DFT results

RuCuGa2 in P4/mmm was studied in DFT-PBEsol, where its elastic stiffness coefficient c13 equals 129.7 GPa, its elastic stiffness coefficient c33 equals 257.7 GPa, its elastic stiffness coefficient c44 equals 81.47 GPa, its ν_VRH equals 0.334, its speed of sound (longitudinal, polycrystalline) equals 5.164 km/s and its transverse sound velocity vt of the polycrystalline aggregate equals 2.578 km/s.

A (110)-oriented surface of Al₄Mn in I4/m (4.4 Å thick film) was studied in PBEsol+SOC, where its vacuum work function equals 4.07 eV.

Al on the Sn site in SnVS₂Se₂ in P3̄m1 (1 out of 4) was studied in MACE-MPA-0 (machine-learned potential) (remark: doubtful: it includes the strain energy of another functional's geometry), where its substitution energy E_sub equals -1.51 eV.

Al₃MnY₃Ge₂ in P6̄2m was studied in DFT-r2SCAN (remark: not the ground state), where its magnetization M equals 0.27 μ_B/atom.

Within DFT-PBEsol, a neutral F interstitial in TaTlF₆ in R3̄m (24-atom supercell) is found to have a total spin moment ms of the cell of 1 μB and a maximum spin magnetic moment on a single atom of 0.454 μB.

When BaCu2S2 (Pnma) is measured, the band gap is 2.3 eV (α). BaCu2S2 in Pnma was studied in DFT-HSE06, where its theoretical minimum direct energy gap equals 2.123 eV.

Within HSE12, Sb on the Bi site in Bi₂CuZr₆ in P31m (1 out of 6) is found to have an average DOS within approximately ±0.4 eV of the Fermi level of 0.522 states/eV per atom.

P on the O site (3-fold site) in YSeO₃F in P2₁/c (1 out of 12) was studied in DFT-r2SCAN, where its theoretical HOMO-LUMO gap equals 1.415 eV.

Within DFT-r2SCAN, B substituting for S in NbS in P-3m1 (1 in 18) (remark: doubtful) is found to have a substitution energy E_sub of 1.19 eV.

Within DFT-r2SCAN, a (001)-oriented surface of TiBaS₄ in C2/c (13.9 Å thick film) is found to have a theoretical electronic band gap of 1.57 eV.

Within DFT-r2SCAN, a (100)-oriented surface of InPt₂Sr₂ in C2/c (19.9 Å thick film) is found to have an E_surf of 0.86 J/m2.

Within HISS, the (10-10) surface of In3PAs2 in P-3m1 (6.8 Å film) (remark: doubtful) is found to have an average DOS within approximately ±0.2 eV of the Fermi level of 0.247 states/eV per atom.